Computed values

Q: What does DFT-r2SCAN give for Ti4InAl (C2/m)?
A: The net spin moment is 0.00 μB/atom.

Task: estimate the r2SCAN+U result for monoclinic PdCoNa2O4 (P2/m).
Answer: net spin moment 0.12 μB/atom

Q: What does DFT-r2SCAN give for tetragonal Al2Rh4MnMg (P4/mmm)?
A: The net spin moment is 0.00 μB/atom.

Q: What does DFT-r2SCAN give for hexagonal Sn6Fe6Ti (P6/mmm)?
A: The net spin moment is 0.00 μB/atom.

Q: What does DFT-r2SCAN give for V4WCr3 (Pmmm)?
A: The net spin moment is 0.20 μB/atom.

Q: What does DFT-r2SCAN give for monoclinic La3O2Se2 (C2/m)?
A: The net spin moment is 0.10 μB/atom.

Task: estimate the r2SCAN+U result for Sr2Mn2O5 (Cmmm).
Answer: net spin moment 0.00 μB/atom

Task: estimate the DFT-r2SCAN result for rhombohedral InTi6C (R-3).
Answer: net spin moment 0.10 μB/atom

Task: estimate the DFT-r2SCAN result for hexagonal Fe6MgGe6 (P6/mmm).
Answer: net spin moment 0.00 μB/atom

Q: What does DFT-r2SCAN give for monoclinic NiAsF (P2/m)?
A: The net spin moment is 0.00 μB/atom.

Q: What does DFT-r2SCAN give for orthorhombic W2Gd2O9 (Cmcm)?
A: The net spin moment is 0.00 μB/atom.

Task: estimate the DFT-r2SCAN result for monoclinic Pt8Rh2V (C2/m).
Answer: net spin moment 0.13 μB/atom